First-principles data

In5As4Sb (space group R3m)
functional: MACE-MPA-0+D3(BJ) (machine-learned potential)
remark: without LO-TO splitting
maximum zone-center phonon frequency (no LO-TO splitting): 220 cm⁻¹